Formula, Symmetry, Functional, Bulk modulus [GPa]
NaFe3Al9 intermetallic, C2/m, r²SCAN, 93
HfGe2O6, C2/c, r²SCAN, 90